Simulation summary

Q: What does ωB97M-V/SMD//B3LYP-D4 give for the first intermediate in the aqueous cleavage of the Ge-Ge bond of GeH2(OH)-GeH3 (a cluster model of germanium) by NH2O⁻ (3 further explicit waters, etchant at 1 mol/L, associative path; at this point: adduct)?
A: The Ge–Ge(leaving group) Wiberg bond index is 0.95, the intrinsic atomic orbital (IAO) charge on the Ge center is 0.70 e and the IAO partial charge of the leaving germanium atom is 0.21 e.

Task: estimate the ωB97M-V/SMD//B3LYP-D4 result for the intermediate in the aqueous cleavage of the Ge-Ge bond of GeH-Ge at a corner of a ten-atom cage cut from germanium and capped with H, as on a (111) face (a cluster model of germanium) by HF (3 further explicit waters, etchant at 1 mol/L, dissociative path; at this point: with the bond broken and nothing in its place).
Answer: Ge–Ge(leaving group) Wiberg bond index 0.18, intrinsic atomic orbital (IAO) charge on the Ge center 0.35 e and IAO partial charge of the leaving germanium atom 0.49 e

Q: What does ωB97M-V/SMD//B3LYP-D4 give for the transition state in the aqueous cleavage of the Ge-Ge bond of GeH2(GeH3)-GeH3 (a cluster model of germanium) by HF2⁻ (2 further explicit waters, etchant at 1 mol/L, direct path with no adduct; at this point: 2 Ge-F bonds form, Ge-Ge breaks and H transfer)?
A: The Ge–Ge(leaving group) Wiberg bond index is 0.03, the intrinsic atomic orbital (IAO) charge on the Ge center is 0.72 e and the IAO partial charge of the leaving germanium atom is -0.26 e.

Q: What does ωB97M-V/SMD//B3LYP-D4 give for the first transition state in the aqueous oxidation of the Ge-Ge bond of Ge(OH)3-GeH3 (a cluster model of germanium) by H2O2 with F⁻ (3 further explicit waters, etchant at 1 mol/L, its parts already together, multistep oxidation; at this point: Ge-O forms and H transfer)?
A: The Ge–Ge(leaving group) Wiberg bond index is 0.91, the intrinsic atomic orbital (IAO) charge on the Ge center is 1.32 e, the IAO partial charge of the leaving germanium atom is 0.28 e and the Wiberg bond order of the Ge–O bond being formed is 0.22.

Q: What does ωB97M-V/SMD//B3LYP-D4 give for the first intermediate in the aqueous cleavage of the Ge-Ge bond of Ge(GeH3)(OH)F-GeH3 (a cluster model of germanium) by HF (3 further explicit waters, etchant at 1 mol/L, associative path; at this point: adduct)?
A: The Ge–Ge(leaving group) Wiberg bond index is 0.93, the intrinsic atomic orbital (IAO) charge on the Ge center is 0.99 e and the IAO partial charge of the leaving germanium atom is 0.25 e.